First-principles data

crystal, case, method, remark, average Bader charge on the bonded Ge neighbours prior to recoil [e]
"Ge(111), with one Cl on each top Ge atom", "recoil ejection of Cl from the surface, kick along the outward normal to the Cl atom, which has 1 Cl-Ge bond to the surface and is outermost, 1.25 nm² cell at 0 K", r2SCAN meta-GGA, Bader's method divides the host's own bonds unreliably, 0.49